First-principles data

Within PBEsol with a finer k-mesh on r2SCAN+rVV10 geometries, a shorted metal-ferroelectric-metal structure of Pca2_1 HfO2(001) with C-terminated TaC(111) as top and bottom electrodes (8 cation planes thick, rock-salt TaC strained to fit the film, single domain, polarization counted from cubic fluorite) (remark: the same calculation in r2SCAN+rVV10 missed its lab check; an electrode reconstructed; an interface reacted; includes any change in the interface's bonding) is found to have a Φn(P away from electrode) − Φn(P toward electrode) of -0.40 eV.
a-Al2O3/a-InGa3Zn2O8 interface with a nearby oxygen vacancy (1.2 Å into the amorphous Al2O3 from interface 1, total charge 0, reaction: the O vacancy + H2 → 2 H on its cations) was studied in r2SCAN+rVV10 (remark: one path at one site in one model; the products have a lower arrangement; not checked against measurements), where its energy of the reaction-path end point relative to the neutral site and H2 at infinite separation equals 0.28 eV.
the gas-phase dissociation La(iPr-fmd)2 → La(iPr-fmd) + iPr-fmd (iPr-fmd: N,N'-diisopropylformamidinato) was studied in PBE0-D3(BJ)//ωB97X-D3(BJ) (remark: not checked against measurements; a ground state's spin is unsure), where its BDE(0 K) equals 4.78 eV.
Within rev-vdW-DF2, SiCl4 adsorbed on the (10-12) facet of TaSi2 with Si as the terminating layer (remark: this method missed its lab check on binding energies) is found to have a harmonic Gibbs free energy of adsorption at 10 Pa and 200 °C of 0.76 eV, a harmonic Gibbs free energy of adsorption at 10 Pa and 300 °C of 0.99 eV and a harmonic Gibbs free energy of adsorption at 10 Pa and 400 °C of 1.22 eV.
ruthenium aluminide in Pm-3m ([221] tensile deformation with full transverse and shear relaxation) was studied in r2SCAN meta-GGA (remark: run without spin, though a magnetic state lies lower at the highest stress; past the first instability in r2SCAN), where its strain energy at 15% tensile strain equals 195.0 meV per atom, its strain energy at 17.5% tensile strain equals 246.0 meV per atom, its strain energy at 20% tensile strain equals 297.1 meV per atom and its strain energy at 22.5% tensile strain equals 347.0 meV per atom.
Within optB88-vdW//rev-vdW-DF2, CCHO_ads on ruthenium (0001) (remark: the same calculation in rev-vdW-DF2 missed its lab check) is found to have a formation energy E_f with respect to gaseous CH4, H2O and H2 of 2.31 eV.
Within r2SCAN meta-GGA, an O atom (bonded to 3 In; to 2 In and 1 Ga without the defect; 1.79 Å from the defect) at an O vacancy (charge +2; the missing O was bonded to 2 In and 1 Ga; nearest metals In at 2.0 Å, In at 2.4 Å, Ga at 2.6 Å, Ga at 3.0 Å and Ga at 3.4 Å) in a-InGaZnO (In:Ga:Zn = 3:2:1) (remark: such values missed their lab check; a learned potential made the glass) is found to have a ¹⁷O NMR quadrupolar coupling parameter C_Q of 3.62 MHz and an EFG asymmetry parameter η of 0.69.
Within LAK ΔSCF on r2SCAN geometries, a metal with a share of the trapped electrons at interstitial H (charge -1; with two electrons trapped on metals) in amorphous gallium-zinc oxide (1:2 Ga:Zn) (remark: not checked against measurements; a learned potential made the glass; without the cell's charged background, about 0.2 eV higher per unit of positive charge; some sites may ionize in a larger cell; some sites include a lasting rearrangement of the glass; most sites are probably less stable than at charge +1) is found to have a ΔEB(Ga 2p) relative to the Ga average in the defect-free film (mean of 5 sites where the atom is Ga) of -0.95 eV, a lowest Ga 2p chemical shift from the mean gallium binding energy in the defect-free film (5 sites where the atom is gallium) of -1.29 eV, a maximum ΔEB(Ga 2p) over 5 Ga-occupied sites, referenced to the mean for Ga in the defect-free film of -0.63 eV, a ΔEB(Zn 2p) relative to the Zn average in the defect-free film (mean of 9 sites where the atom is Zn) of -0.19 eV, a lowest Zn 2p chemical shift from the mean zinc binding energy in the defect-free film (9 sites where the atom is zinc) of -0.48 eV and a maximum ΔEB(Zn 2p) over 9 Zn-occupied sites, referenced to the mean for Zn in the defect-free film of 0.21 eV.
the aqueous cleavage of the Si-O bond of Si(OH)2-O in the ring Si(OH)2O(SiH2O)3 (a cluster model of SiO2) by F⁻ (microsolvated by 3 extra waters, 1 mol/L etchant, associative route) was studied in r2SCAN-D4/SMD//B3LYP-D4 (remark: this method missed its lab check), where its Gibbs energy of activation at 25 °C taken as the largest increase from the reactants or any preceding minimum equals 49.8 kJ/mol and its log10 of the per-bond transition state theory rate in s⁻¹ at 25 °C in 1 M etchant equals 4.1.
Within harmonic transition-state theory on optB88-vdW//rev-vdW-DF2, BHBr* dissociation to BH* + Br* at the (110) surface of tungsten (remark: the same calculation in rev-vdW-DF2 missed its lab check on barriers) is found to have a log10 k_fwd (s⁻¹) at 200 °C of 10.3, a log10 k_fwd (s⁻¹) at 300 °C of 10.7, a log10 k_fwd (s⁻¹) at 400 °C of 11.0 and a log10(k_rev/s⁻¹) at 300 °C, per site at unit coverages of 2.7.
adsorbed CH3 on the (211) surface of rhodium (supercell area of 1.07 nm²) was studied in rev-vdW-DF2, where its coverage-averaged adsorption energy at 10.3/nm², per adsorbate, negative when stable equals -1.84 eV.
Within r2SCAN meta-GGA, the recoil ejection of Cl from the surface of Si(100)-(2×1), with one H on each dimer atom, then modified (added HCl: 2.5 per nm²) (kick along the outward normal to the Cl atom, which has 1 Cl-Si bond to the surface and is outermost, 1.18 nm² cell at 0 K) (remark: on a coarse k-mesh that may miss the band edges) is found to have a theoretical pre-kick E_gap of the slab of 1.88 eV.
The reaction N-H* + HfCp(NMe2)3 → N-Hf(C5H5)(NMe2)2* + HNMe2 (HfCp(NMe2)3 = (cyclopentadienyl)tris(dimethylamido)hafnium) at a full inhibitor layer of butylamine (bound by BuNH2 → C4H11N*; 1.7 per nm²), less one molecule per cell, on amorphous Si3N4 with 4.3 NH2 and 4.3 NH per nm² (1.16 nm² cell, gas at 10 Pa) was studied in transition-state theory on optB88-vdW//r2SCAN+rVV10 (remark: not checked against measurements; its edge-sharing tetrahedra may be unusually reactive; one patch of a glass that a learned potential made; the slab has a lower form; with estimated vibrations), where its log10 of the rate constant from the adsorbed state in s⁻¹ at 250 °C equals 0.9.
one Ni atom on free-standing graphene with a four-atom vacancy (one C plus its three nearest neighbours removed) whose 6 rim atoms each carry one H was studied in RPBE on r2SCAN+rVV10 geometries (remark: the same calculation in r2SCAN+rVV10 missed its lab check), where its adsorption energy at the most stable site, relative to the isolated atom (positive = bound) equals 1.93 eV, its penetration transition-state energy vs. free atom equals -1.37 eV, its ΔE at the most stable site, relative to an adatom on the defect-free sheet equals -1.18 eV and its energy relative to an adatom on the pristine sheet at the transition state for passing through equals -0.61 eV.
monoclinic ZrO2 (P21/c) (film constrained in plane to the (101) net of the polar phase, biaxially strained by +3%, in its own energetically favored orientation) was studied in r2SCAN+rVV10, where its average dynamical charge of Zr, Born (transverse) equals 5.33 e and its average dynamical charge of O, Born (transverse) equals -2.66 e.
Within r2SCAN meta-GGA, interstitial F at the Σ3 (111)[1-10] symmetric tilt grain boundary in CsCl-type NiAl (most stable site, one solute atom per 0.57 nm²) is found to have a smallest F-Al spacing around the F solute of 1.94 Å, a smallest F-Ni spacing around the F solute of 2.56 Å, a net atomic charge of the F solute (Bader) of -1.06 e and a Voronoi volume of the F solute of 10.1 Å3.
the SiHCl3(a) → SiHCl2(a) + Cl(a) step on the C49-TiSi2(021) slab terminated by Si (bulk cell with a < c < b) was studied in RPBE//rev-vdW-DF2 (remark: a lower path, on which other bonds change too, may exist; the saddle is mainly another motion than the bond's breaking; further bonds break past the saddle), where its transition-state energy referenced to the vapour-phase reactant equals 1.04 eV.
Bi4I in C2/m (relaxed using the r2SCAN functional, b the shortest axis and a the longest) was studied in HSE06 hybrid DFT (remark: without dispersion, so weakly bound layers or chains may lie too far apart), where its mean Fermi velocity vF equals 5.06 ×10⁵ m/s.
Within r2SCAN+rVV10, the reaction Si-CH3 + HCl → Si-Cl + CH4 of one molecule with one Si-CH3 bond in organosilicate glass (SiCOH) with one methyl group to each Si (modelled as Si22C22O33H66) (at one 1.84 Å bond picked for a low transition state, with the attacked Si bonded to 3 O and 1 C, and the leaving C to 3 H and 1 Si at angles of 111°, 111° and 112° to the bond) (remark: this method missed its lab check on reaction energies; the glass is a bond-switching model) is found to have a change in Gibbs free energy for reaction plus byproduct release to the gas at 1 bar per gaseous species and 25 °C of -0.95 eV, a change in Gibbs free energy for reaction plus byproduct release to the gas at 1 bar per gaseous species and 400 °C of -0.92 eV and a change in Gibbs free energy for reaction plus byproduct release to the gas at 1 bar per gaseous species and 900 °C of -0.84 eV.
Within r2SCAN meta-GGA, copper at the Σ13 (510)[001] symmetric tilt boundary of body-centered cubic Mo (Mo-site substitution, d = 2.2 Å from the GB plane, GB area per solute 0.76 nm²) (remark: this method missed its lab check) is found to have an E_seg relative to a substitutional site in bulk Mo (negative if bound) of -0.41 eV.
Within ωB97M-V/C-PCM//B3LYP-D4, aqueous B-O scission with H3PO4 as the etching species (B(OH)2-OB(OH)2 cluster for B2O3) (microsolvated by 3 extra waters, 1 mol/L etchant, associative route) (remark: this method missed its lab check; in ωB97M-V/SMD it lies below a neighboring minimum, so is no barrier from that side) is found to have a free energy of the hydrogen-transfer transition state TS2 with respect to the isolated reactants at 25 °C of 44.7 kJ/mol.
Within r2SCAN meta-GGA, an O atom (neighbours Ga at 1.84 Å (which has 3 O), In at 2.14 Å (5 O), In at 2.17 Å (5 O); 2.83 Å from the defect) at interstitial H (charge -1; as H on metal; nearest metals Ga at 1.6 Å, Zn at 2.1 Å, Ga at 3.2 Å, Zn at 3.4 Å and In at 3.7 Å) in a-InGaZnO4 at a low density of 4.75 g/cm³ (remark: not checked against measurements; a learned potential made the glass; usually not the lowest form at this charge; without the cell's charged background, about 0.2 eV higher per unit of positive charge; with the core hole its sign may differ) is found to have an O 1s binding energy shift without final-state effects, relative to the O average in the defect-free film of -0.75 eV and an initial-state oxygen 1s core-electron binding energy minus that of the same atom without the defect of -0.33 eV.
gaseous AlCp (name: (cyclopentadienyl)aluminium) was studied in ωB97M-V without VV10//ωB97X-D3(BJ), where its permanent dipole moment equals 0.86 D.
Within PBEsol ΔSCF on r2SCAN geometries, P at the Si position complexed with N at an interstitial site in 4H-silicon carbide (4H polytype, charge 0, on the Si site with 4 C at 1.89 to 1.90 Å, atom: P with 1 N at 1.57 Å and 3 C at 1.79 to 1.81 Å, part of the defect) (remark: such values missed their lab check, which had only other elements) is found to have a ΔEB(P 2p) relative to P_Si (q = +1) of -0.81 eV.
Ge at the Si position complexed with an O vacancy in alpha-quartz silica in P3_221 (charge -1, spin 1/2, about C1 symmetry, nucleus: Ge with 3 O at 1.84 to 1.87 Å and 1 Si at 2.62 Å, part of the defect and with the most spin) was studied in DD-PBE0 on HSE06 geometries (remark: a lower, rearranged state exists; the isotropic part lacks core polarization), where its isotropic hyperfine coupling A_iso of the ⁷³Ge nucleus equals -512 MHz and its ⁷³Ge anisotropic hf coupling A_aniso (A∥ = A_iso + 2A_aniso) equals -12.4 MHz.
Within transition-state theory on r2SCAN+rVV10, the reaction O-H* + SiH2(NEt2)2 → O-SiH2(NEt2)* + HNEt2 (first ligand exchange) on hydroxylated monoclinic HfO2(-111) with 2.3 terminal and 2.3 bridging OH/nm² (1.31 nm² supercell) (remark: this method missed its lab check on barriers; a barrierless path may exist; a higher saddle may lie on the way; a lower path may exist; the products lie above the transition state; the reference surface relaxed to a lower form) is found to have a log10 k_ads→TS (k in s⁻¹) at 100 °C of 10.8, a log10 k_ads→TS (k in s⁻¹) at 200 °C of 11.1, a log10 k_ads→TS (k in s⁻¹) at 300 °C of 11.3 and a log10 k_ads→TS (k in s⁻¹) at 400 °C of 11.5.
AlHI adsorbed on Al/Co-terminated CoAl(110) was studied in rev-vdW-DF2 (remark: some starts fell apart, so it may be short-lived), where its minimum bond length from adsorbed-species aluminum to surface cobalt equals 2.31 Å, its nearest-neighbor distance from adsorbate Al to surface Al equals 2.78 Å, its minimum bond length from adsorbed-species hydrogen to surface cobalt equals 1.53 Å, its length of the Al–H bond in the adsorbed state equals 2.00 Å and its length of the Al–I bond in the adsorbed state equals 2.48 Å.
Within HSE06 on r2SCAN geometries, a Ga atom (bonded to 4 O at 1.77 to 1.90 Å) in amorphous indium-gallium oxide (1:1 In:Ga) (non-defective cell, melt-quench realization 4) (remark: such values missed their lab check; a learned potential made the glass) is found to have a ⁷¹Ga quadrupolar coupling constant C_Q of -22.4 MHz.
A C atom (in CH3S; bonded to 3 H and S) of reacted MeSH (split into CH3S (on Co) and H (on Co)) on bare Co(0001) surface (coverage 1.19 × 10¹⁴ cm⁻²) was studied in r2SCAN+rVV10 (remark: other products may be lower), where its C–H bond length equals 1.09 Å, its C–S bond length equals 1.83 Å and its height relative to the topmost heavy atom of the surface before adsorption equals 3.5 Å.
Within HSE06 on r2SCAN+rVV10 geometries, the 8-formula-unit anatase TiO2 cell containing 1 substitutional Al_Ti and 1 interstitial Li_i (relaxed to zero stress, lowest-energy configuration sampled) (remark: the same calculation in r2SCAN+rVV10 missed its lab check; these methods wrongly put other TiO2 phases below rutile) is found to have a ΔE_tot w.r.t. the rutile-type phase of -129.6 meV per formula unit.
An In atom (bonded to 5 O; to 6 O without the defect; 3.96 Å from the defect) at interstitial H (charge -1; as a hydroxyl; nearest metals Zn at 2.5 Å, Zn at 2.6 Å, In at 2.6 Å, In at 2.6 Å and In at 2.8 Å) in amorphous indium-zinc oxide (2:1 In:Zn) was studied in LAK on r2SCAN geometries (remark: such values missed their lab check, which had only other elements; a learned potential made the glass; it may ionize in a larger cell; metals trap two of the electrons, and in HSE06 such forms are almost never as stable as charge +1; includes a lasting rearrangement of the glass), where its ¹¹⁵In C_Q equals 67 MHz.
Within transition-state theory on HSE06-D3(BJ)//r2SCAN+rVV10, the ligand transfer F* + AlCl(CH3)2 → Cl* + AlF(CH3)2, which hands Cl to a top Ga atom (originally bonded to 6 F) on GaF3(01-12) (6-fold coordinated site) (2.01 nm² supercell) (remark: r2SCAN+rVV10 missed its lab check on barriers; a higher saddle may lie on the way; a lower path may exist; the products lie above the transition state) is found to have a log10(k [s⁻¹]) from the initial minimum at 150 °C of 0.1, a log10(k [s⁻¹]) from the initial minimum at 250 °C of 2.4 and a log10(k [s⁻¹]) from the initial minimum at 350 °C of 4.0.